Computed values

[rev-vdW-DF2] Hf2NbSnS8 (P2/m), sheet, 2 layers: average DOS within approximately ±0.2 eV of the Fermi level = 0.284 states/eV per atom
[vdW-DF-cx] SnRuSc2 (P4/mmm, no. 123), (110) surface, slab thickness = 4.5 Å: average DOS within approximately ±0.2 eV of the Fermi level = 0.740 states/eV per atom
[WC] MoWVGe6 (Fmm2, no. 42), (100) surface, slab thickness = 9.3 Å: average DOS within approximately ±0.2 eV of the Fermi level = 0.758 states/eV per atom, near-EF spin polarization = -4.19 %, maximum local spin moment = 1.538 Bohr magnetons
[r2SCAN] Ni2AgIn (P-3m1), (10-10) surface, 14.6 Å film: average DOS within approximately ±0.2 eV of the Fermi level = 0.653 states/eV per atom
[r2SCAN] Cu2CeSi2 (I4/mmm, no. 139), (100) surface, slab thickness = 8.1 Å: average DOS within approximately ±0.2 eV of the Fermi level = 1.504 states/eV per atom
[r²SCAN+SOC] InSn (Pmmn) (remark: doubtful: it relaxed to a cell whose proportions differ from the given one's by over 8%): average DOS within approximately ±0.2 eV of the Fermi level = 0.475 states/eV per atom, ⟨vF⟩ = 10.47 10⁵ m/s
[r²SCAN+SOC] ZrAsS (Immm, no. 71): average DOS within approximately ±0.2 eV of the Fermi level = 0.178 states/eV per atom
[r2SCAN] tetragonal Rh2MnSb: average DOS within approximately ±0.2 eV of the Fermi level = 0.332 states/eV per atom, ⟨vF⟩ = 6.615 10⁵ m/s, near-EF spin polarization = 8.82 %, maximum local spin moment = 4.055 Bohr magnetons
[HSE06] Sc3SiN (P4/mbm, no. 127), (100) surface, slab thickness = 9.1 Å: average DOS within approximately ±0.2 eV of the Fermi level = 0.617 states/eV per atom
[PBEsol] SnAu3Pd4 (I4/mmm, no. 139), (100) surface, slab thickness = 4.2 Å (remark: doubtful): average DOS within approximately ±0.2 eV of the Fermi level = 0.565 states/eV per atom
[HSE12s] Y2LaMg2 (Cmcm, no. 63): average DOS within approximately ±0.2 eV of the Fermi level = 1.078 states/eV per atom
[r²SCAN+D4] InAg2Ca (P63/mmc, no. 194), (10-10) surface, slab thickness = 4.1 Å (remark: doubtful): average DOS within approximately ±0.2 eV of the Fermi level = 0.430 states/eV per atom
[r²SCAN+SOC] InTi2N (R3m, no. 160), (11-20) surface, slab thickness = 9.1 Å: average DOS within approximately ±0.2 eV of the Fermi level = 0.573 states/eV per atom
[BEEF-vdW] Cu2Zn3 (Fdd2), (100) surface, 4.3 Å film (remark: doubtful): average DOS within approximately ±0.2 eV of the Fermi level = 0.319 states/eV per atom
[r2SCAN] MgZrN2, (001) film, about 11 Å thick ({11-20} on the underlying hexagonal axes), with Cu for the outermost Mg: average DOS within approximately ±0.2 eV of the Fermi level = 0.059 states/eV per atom
[HSEsol] AgCu2 (P3112), (0001) surface, 13.0 Å film: average DOS within approximately ±0.2 eV of the Fermi level = 0.258 states/eV per atom